Calculated properties

* ε-InSe, two-dimensional (2D) nanosheet, 1 layer: PBE+D3 formation energy -0.48 eV per atom